Computed values

compound  symmetry  method  result
La4Pd2Ag5  #10  DFT (r2SCAN)  shortest Pd–Pd distance 2.78 Å; NN Pd–Ag separation 2.83 Å; shortest Ag–Ag distance 2.84 Å; NN La–Pd separation 2.92 Å
C13H12N4O3S  #11  r2SCAN+rVV10  NN C–H separation 1.08 Å; NN C–O separation 1.22 Å; NN C–N separation 1.34 Å; shortest C–C distance 1.38 Å; NN C–S separation 1.72 Å
C14H32Gd2O28  #2  r2SCAN+rVV10  NN H–O separation 0.97 Å; NN H–C separation 1.09 Å; NN C–O separation 1.25 Å; NN Gd–O separation 2.33 Å
LiAc(SO4)2  #164  DFT (r2SCAN)  NN S–O separation 1.47 Å; NN Li–O separation 2.10 Å; NN Ac–O separation 2.63 Å
Na3IrCl6  #14  DFT (r2SCAN)  NN Ir–Cl separation 2.36 Å; NN Na–Cl separation 2.73 Å
TiPd12Sn3  #123  DFT (r2SCAN)  shortest Pd–Pd distance 2.73 Å; NN Ti–Pd separation 2.73 Å; NN Pd–Sn separation 2.81 Å
Cs2U2SnTe6  #12  r2SCAN+rVV10  NN U–Te separation 3.06 Å; NN Sn–Te separation 3.18 Å; NN Cs–Te separation 3.81 Å
C2H6Cd  #14  r2SCAN+rVV10  NN C–H separation 1.09 Å; NN Cd–C separation 2.13 Å